First-principles data

When tetragonal Br2 Cl2 Cr1 K2 (I4/mmm) is calculated with vdW-DF-cx, the theoretical band gap is 0.00 eV.
When hexagonal lanthanum palladium phosphide (LaPdP) (P6_3/mmc) is calculated with WC, the theoretical band gap is 0.00 eV.
When rhombohedral intermetallic NiAgCu5 (R3m) is calculated with HSE06 hybrid DFT, the theoretical band gap is 0.00 eV.
When rhombohedral As7 B6 In1 (R3) is calculated with HSE06 hybrid DFT, the theoretical band gap is 1.84 eV.
When trigonal Fe2 Hf3 Se4 Ti3 Zr6 (P31m) (P = 1.5 GPa) is calculated with HSE06 hybrid DFT, the theoretical band gap is 0.00 eV.
When C4H6O2 (P21/c) (at 3 GPa) is calculated with evGW0@r2SCAN, the theoretical band gap is 8.83 eV.
When monoclinic intermetallic Sr2Ni6Sn (C2/m) (uniaxial strain ∥ [100]: +1%, transverse dimensions constant) is calculated with HSE03, the theoretical band gap is 0.00 eV.
When CaCoF5 (C2/m) is calculated with HSE06 hybrid DFT, the theoretical band gap is 4.42 eV.
When monoclinic intermetallic Ni3AgIn2Bi (Cm) is calculated with r2SCAN meta-GGA, the theoretical band gap is 0.00 eV.
When tetragonal Ba4 Cl1 Sb1 Te2 (I4/mmm) is calculated with DFT-LDA, the theoretical band gap is 0.54 eV.
When tetragonal Ba2 Ge1 O6 Ti1 (P4/mmm) is calculated with GW (G0W0 from HSE06), the theoretical band gap is 4.21 eV.
We ran DFT-LDA on rhombohedral magnesium vanadium nitride (MgVN2) (R-3m) (spin polarization neglected) and found that its theoretical band gap is 0.00 eV.
When tetragonal Co4 P1 Si3 Y2 (P4mm) (FM ordering) is calculated with DFT (PBEsol), the theoretical band gap is 0.00 eV.
We ran HSE06 hybrid DFT on chalcopyrite CuInSe2 (I-42d) (+5.4% shear strain between [001] and [100]) and found that its theoretical band gap is 0.65 eV. As measured, unstrained CuInSe2 (I-42d) has a band gap of 1.04 eV (298 K).
When CaInGaTe4 (I-4) is calculated with HSE06 hybrid DFT, the theoretical band gap is 1.27 eV.
We ran r2SCAN+rVV10 on Ir3RuO8 (Immm) and found that its theoretical band gap is 0.00 eV.